Calculated properties

monoclinic HfO2 [P21/c], Ni on Hf's site, charge -2, 2 unpaired electrons
functional: GGA-PBEsol
distance from Ni to O (the 7th nearest O): 2.70 Å
stretching force constant between Ni and O (the 7th nearest O): -0.5 eV/Å²